tetragonal W2N (No. 141) was studied in PBEsol on rescaled r2SCAN geometries (remark: not checked against measurements), where its bulk ballistic conductance per area at 300 K (along [110]) equals 0.907 ×10¹⁵ S/m².
Within transition-state theory on HSE06-D3(BJ)//r2SCAN+rVV10 with a CCSD(T) cluster correction, the etch step (*Si)SiF3 + Cl(g) → *Si• + SiClF3(g) (Cl• breaking the last Si-Si back bond; once the site has reacted with 2 F2) on mono-F-terminated Si(110), one F per top-layer Si (simulation cell with a 1.25 nm² cross-section parallel to the surface) (remark: this method missed its lab check on barriers; a barrierless path may exist; semilocal DFT tends to lower or remove radicals' barriers; without the halogen atom's spin-orbit coupling) is found to have a log10 of the rate of crossing the barrier in s⁻¹ (from the gas at 1 Torr, per free site, 25 °C) of -3.3, a log10 of the rate of crossing the barrier in s⁻¹ (from the gas at 1 Torr, per free site, 250 °C) of 0.0 and a log10 of the rate of crossing the barrier in s⁻¹ (from the gas at 1 Torr, per free site, 600 °C) of 1.9.
A nearest-neighbor Ga_Si–Na_i pair in α-quartz SiO2 (No. 154) (charge +1, spin 1/2, about C1 symmetry, nucleus: Na with 6 O at 2.18 to 2.58 Å, part of the defect, 3.47 Å from the atom with the most spin) was studied in HSE (remark: HSE06, which gave the structure, may spread the hole too far; the isotropic part lacks core polarization), where its isotropic ²³Na hyperfine coupling a equals -0.02 MHz and its axial ²³Na hyperfine coupling b (A∥ = a + 2b) equals 0.40 MHz.
Within harmonic transition-state theory on optB88-vdW//rev-vdW-DF2, the step HI* + Cl* → HCl* + I* on Rh(111) with a preadsorbed Cl coverage of 6.0 nm⁻² (1.01 nm² of surface per periodic cell) (remark: the same calculation in rev-vdW-DF2 missed its lab check on clean surfaces' barriers; the barrier may be too low, as DFT didn't follow the whole path; DFT didn't follow the whole path) is found to have a log10 of the forward rate constant in s⁻¹ (200 °C, per site at unit coverages) of 5.8, a log10 of the forward rate constant in s⁻¹ (300 °C, per site at unit coverages) of 6.9, a log10 of the forward rate constant in s⁻¹ (400 °C, per site at unit coverages) of 7.7 and a log10 of the backward rate constant in s⁻¹ (300 °C, per site at unit coverages) of 2.2.
Within transition-state theory with Eckart tunneling on ωB97M-V//ωB97X-D3(BJ), the gas-phase ligand exchange Ga(C2H5)3 + SiCl(CH3)3 → Ga(C2H5)2Cl + Si(CH2CH3)(CH3)3 (remark: not checked against measurements) is found to have a log10 of the reaction probability per collision (100 °C, high-pressure limit) of -22.4, a log10 of the reaction probability per collision (200 °C, high-pressure limit) of -19.2, a log10 of the reaction probability per collision (300 °C, high-pressure limit) of -17.0 and a log10 of the reaction probability per collision (400 °C, high-pressure limit) of -15.5.
Within r²SCAN, a vacant N site near the interface of SiO2 on both polar faces of Al0.25Ga0.75N (5.9 Å into the Al0.25Ga0.75N from interface 2, the N face, (000-1), of Al0.25Ga0.75N against SiO2, total charge +1, reaction: the N vacancy + H2 → 2 H on its cations) (remark: one path at one site in one model; the H2 is bound to the site; the start was held apart, and is no minimum; a doubtful saddle; no saddle lies above both ends; only H's modes are counted; not checked against measurements) is found to have a zero-point correction to the forward barrier (with hydrogen) of 0.000 eV, a zero-point correction to the forward barrier (with deuterium) of 0.000 eV, a zero-point correction to the reverse barrier (with hydrogen) of 0.031 eV, a zero-point correction to the reverse barrier (with deuterium) of 0.022 eV, a zero-point correction to the reaction energy (with hydrogen) of -0.031 eV and a zero-point correction to the reaction energy (with deuterium) of -0.022 eV.
Within rev-vdW-DF2, an ordered monolayer of the amine C10H6F17N (R-NH2 → RNH2*, R = 1H,1H,2H,2H-perfluorodecyl) on bare monoclinic ZrO2(-111) (3.38 molecules per nm², 3 per cell) (remark: this kind of calculation missed its lab check) is found to have a monolayer thickness (from the uncoated surface's top atom to the molecules', not counting H) of 12.6 Å.
Within HSE, a nearest-neighbor Si_Al–O_i pair in corundum (Al2O3) (charge 0, spin 1/2, about C1 symmetry, nucleus: Al with 7 O at 1.87 to 2.15 Å, 1.87 Å from the atom with the most spin) (remark: this charge is never the stable one; the isotropic part lacks core polarization) is found to have a principal ²⁷Al hyperfine value (smallest in size) of -29.4 MHz, a principal ²⁷Al hyperfine value (middle in size) of -31.1 MHz and a principal ²⁷Al hyperfine value (largest in size) of -32.8 MHz.
Within ωB97X-D3(BJ), the product complex (PC) for the ligand exchange SiH(OCH3)3(g) + AlH3(g) → SiH2(OCH3)2(g) + AlH2(CH3O)(g) (spin singlet) is found to have a Si-O distance (bond that the reaction breaks) of 1.96 Å, a Si-O Mayer bond order (bond that the reaction breaks) of 0.50, a Al-H distance (bond that the reaction breaks) of 3.52 Å, a Al-H Mayer bond order (bond that the reaction breaks) of 0.00, a Si-H distance (bond that the reaction forms) of 1.49 Å and a Si-H Mayer bond order (bond that the reaction forms) of 0.97.
CH3NH* → CH3N* + H* over the clean Al-terminated D023-ZrAl3(110) surface was studied in harmonic transition-state theory on RPBE//rev-vdW-DF2, where its log10 of the forward rate constant in s⁻¹ (200 °C) equals -1.6, its log10 of the forward rate constant in s⁻¹ (300 °C) equals 1.0, its log10 of the forward rate constant in s⁻¹ (400 °C) equals 2.8 and its log10 of the backward rate constant in s⁻¹ (300 °C, per site at unit coverages) equals 3.7.
the loss of CH3 from adsorbed Al(acac)(CH3), giving Al(acac)* and CH3*, on Ru(10-11) (acac: acetylacetonate) was studied in harmonic transition-state theory on RPBE//rev-vdW-DF2, where its log10 of the forward rate constant in s⁻¹ (200 °C) equals 3.8, its log10 of the forward rate constant in s⁻¹ (300 °C) equals 5.4, its log10 of the forward rate constant in s⁻¹ (400 °C) equals 6.5 and its log10 of the backward rate constant in s⁻¹ (300 °C, per site at unit coverages) equals 9.0.
Within r²SCAN, an N dangling bond (backed by two Ga and one Al) near the interface of Si3N4 on the polar faces of Al0.25Ga0.75N (0.9 Å into the Al0.25Ga0.75N from interface 2, the N face, (000-1), of Al0.25Ga0.75N against Si3N4, total charge +1, reaction: N-H + H on an anion → bare N + H2) (remark: one path at one site in one model; only H's modes are counted; not checked against measurements) is found to have a zero-point correction to the forward barrier (with hydrogen) of -0.298 eV, a zero-point correction to the forward barrier (with deuterium) of -0.211 eV, a zero-point correction to the reverse barrier (with hydrogen) of -0.037 eV, a zero-point correction to the reverse barrier (with deuterium) of -0.026 eV, a zero-point correction to the reaction energy (with hydrogen) of -0.261 eV and a zero-point correction to the reaction energy (with deuterium) of -0.185 eV.
a regular aluminum–oxygen bond near the interface of amorphous Al2O3 on monolayer WSe2 (1.8 Å into the amorphous Al2O3 from interface 1, total charge 0, reaction: among the atoms of Al-O + HF, a step that breaks Al-O and O-H and forms Al-F and O-H) was studied in RPBE (remark: one path at one site in one model; may include a change elsewhere in the stack; not checked against measurements), where its energy of the initial state relative to the neutral site alone and HF in the gas equals -0.53 eV and its energy of the final state relative to the neutral site alone and HF in the gas equals 0.05 eV.
Within r²SCAN, a Ga atom (bonded to 5 O; 3.52 Å from the defect) at an O vacancy (charge 0; the missing O was bonded to 1 In, 2 Ga and 1 Zn; nearest metals Ga at 1.5 Å, Zn at 1.8 Å, In at 2.3 Å, Ga at 2.8 Å and Zn at 3.1 Å) in amorphous In-Ga-Zn oxide (In:Ga:Zn = 1:4:1) (remark: not checked against measurements; a learned potential made the glass; with the core hole its sign may differ) is found to have an initial-state Ga 1s binding-energy shift (relative to its element's mean in the defect-free film) of -0.16 eV and an initial-state Ga 1s binding-energy shift (relative to the same atom without the defect) of -0.10 eV.
Within r2SCAN+rVV10//rev-vdW-DF2, the reaction AlH3(N(CH3)3)* → AlH2(N(CH3)3)* + H* on Al/Cu-terminated θ-CuAl2(101) (remark: the same calculation in rev-vdW-DF2 missed its lab check; a bond is so stretched that an adsorbate may be little more than its pieces; the path may not begin at the reactant's pose; it probably has a faster way to split) is found to have an activation barrier from the adsorbed reactant of 0.15 eV.
Within HSE, V_N defect in the interface region of Al2O3 on Al0.25Ga0.75N(0001) (Al2O3/Al0.25Ga0.75N interface 1, gallium-polar (0001) orientation of the Al0.25Ga0.75N, 1.5 Å into the Al0.25Ga0.75N) (remark: one site in one model; a metastable level; the defect moves or rebonds away from this site; includes a wider rearrangement of the stack; an unsure charge correction; this method missed its lab check) is found to have a transition level above valence band of Al0.25Ga0.75N (+2/+1) of 1.66 eV.
A Ga atom (bonded to 5 O; 3.18 Å from the defect) at an O vacancy (charge +2; the missing O was bonded to 2 Ga and 1 Zn; nearest metals Ga at 1.8 Å, Zn at 2.4 Å, Ga at 2.5 Å, Ga at 3.2 Å and Ga at 3.5 Å) in amorphous Ga-Zn oxide (Ga:Zn = 5:1) was studied in LAK on r2SCAN geometries (remark: such values missed their lab check; a learned potential made the glass), where its quadrupole coupling C_Q of ⁷¹Ga equals 14.9 MHz.
Within HSE06 on r2SCAN geometries, an extra Mo atom in amorphous Y2O3 (charge +4, Fermi level at mid-gap, mean over cells' lowest sites) (remark: not checked against measurements; a learned potential made the glass; the glass settled further in some cells) is found to have a solution energy (against a free Mo atom) of -5.38 eV.
Within ωB97X-D3(BJ), the transition state of the gas-phase reaction Hf(CH3)2Cp2 + SiH(NH2)3 → HfH(CH3)2Cp + Si(NH2)3(cyclo[CHCHCHCHCH]) (singlet path; second reactant: a molecular model of a hydride on nitride; surface modeled: silicon nitride) (remark: another of the model's groups binds in the highest saddle, which may lie too low) is found to have a Hf-C distance (breaking bond) of 2.64 Å, a Hf-C Mayer bond order (breaking bond) of 0.54, a Si-H distance (breaking bond) of 1.58 Å, a Si-H Mayer bond order (breaking bond) of 0.64, a Hf-H distance (forming bond) of 2.13 Å and a Hf-H Mayer bond order (forming bond) of 0.36.
An O atom (neighbours Ga at 1.89 Å (which has 5 O), Zn at 2.10 Å (5 O), In at 2.16 Å (5 O), In at 2.37 Å (6 O)) in amorphous multicomponent oxide with In, Ga and Zn cations in a mole ratio of 2:1:1 (defect-free, melt-quenched sample 5, broadened by 1 eV, energy scale aligned to the experimental peak of ZnO) was studied in LAK with a full core hole on r2SCAN geometries (remark: such values missed their lab check; a learned potential made the glass), where its onset of the O K-edge absorption (where the cross-section reaches 0.25 Mb) equals 531.68 eV, its centroid of the O K-edge absorption (over 528 to 548 eV) equals 538.56 eV, its peak energy of the O K-edge absorption (1st of 3 peaks) equals 534.0 eV, its peak energy of the O K-edge absorption (2nd of 3 peaks) equals 536.8 eV and its peak energy of the O K-edge absorption (3rd of 3 peaks) equals 540.4 eV.
5-atom tin cluster on the (111) surface of iridium (most stable configuration found, no reaction with the surface) was studied in RPBE (remark: the same calculation in r2SCAN+rVV10 missed its lab check), where its binding energy per atom against isolated adatoms (positive if bound) equals -0.01 eV, its energy to detach one atom as an isolated adatom equals -0.06 eV, its binding energy per atom against free atoms (positive if bound) equals 4.06 eV and its energy to split into adsorbed clusters of 3 and 2 atoms equals -0.19 eV.
Within r2SCAN ΔSCF on r2SCAN+rVV10 geometries, a surface Hf atom (bonded to 5 F and 3 O; 2.0 Å below the adsorbate-free surface's top heavy atom) beside intact adsorbed SiMe3(OMe) on fluorinated m-HfO2(-111) slab with 18.3 F atoms per nm² of surface (0.76 nm⁻² coverage) (remark: its lab check passed, but had no case like this; the surface is metastable, as it has a lower form; a bond of the surface opens; less sure for a transition metal in a compound) is found to have a core-level Hf 4f7/2 binding-energy shift (relative to the substrate's own line) of 0.78 eV, an initial-state part of the Hf 4f7/2 shift (relative to the substrate's own line) of 0.45 eV and a final-state (screening) part of the Hf 4f7/2 shift (relative to the substrate's own line) of 0.33 eV.
An O atom (bonded to 2 In and 1 Ga; 3.51 Å from the defect) at interstitial H (charge -1; as a hydroxyl; nearest metals Ga at 2.4 Å, In at 2.5 Å, In at 2.7 Å, In at 2.7 Å and In at 2.8 Å) in amorphous ternary oxide containing indium and gallium in a mole ratio of 2 to 1 was studied in HSE06 on r2SCAN geometries (remark: such values missed their lab check; a learned potential made the glass; metals trap two of the electrons, and in HSE06 such forms are almost never as stable as charge +1), where its quadrupole coupling C_Q of ¹⁷O equals 2.74 MHz.
Within ωB97M-V/SMD//B3LYP-D4 with no outer waters, [Mn(C2O4)(OH)(H2O)3]⁻ dissolved in water (octahedral, sextet, ligand bound by 2 carboxyl O; ligand, in any protonation state: oxalate) is found to have an intrinsic atomic orbital charge on Mn of 1.42 e, an intrinsic atomic orbital charge on the oxalate ligand of -1.80 e, a mean intrinsic atomic orbital charge per water ligand of 0.06 e, an intrinsic atomic orbital charge on the hydroxide ligand of -0.81 e, an intrinsic atomic orbital charge on the most positive H of 0.427 e and a spin population on Mn of 4.78.